{"compound": "Mg2RhZr", "space_group": "P4mm", "system": "neutral magnesium vacancy (13-fold site), cell size N_atoms = 32", "method": "r2SCAN", "average outward displacement of the defect's nearest neighbors [angstrom]": -0.017, "greatest distance moved by any host atom [angstrom]": 0.278}
{"compound": "As3La8PtTe4", "space_group": "R-3m", "system": "neutral tellurium vacancy (site 2 of 2), cell size N_atoms = 32", "method": "r2SCAN", "average outward displacement of the defect's nearest neighbors [angstrom]": -0.019, "greatest distance moved by any host atom [angstrom]": 0.067}
{"compound": "AlBGa4P6", "space_group": "P3m1", "system": "neutral aluminum on the boron site, cell size N_atoms = 48", "method": "r2SCAN", "remark": "doubtful: the result may have an error that comes from the set-up or the analysis", "average outward displacement of the defect's nearest neighbors [angstrom]": 0.251}
{"compound": "MnCu4ZnAl2", "space_group": "P4/mmm", "system": "neutral Mn vacancy, 32-atom cell", "method": "PBEsol", "average outward displacement of the defect's nearest neighbors [angstrom]": -0.042, "greatest distance moved by any host atom [angstrom]": 0.064}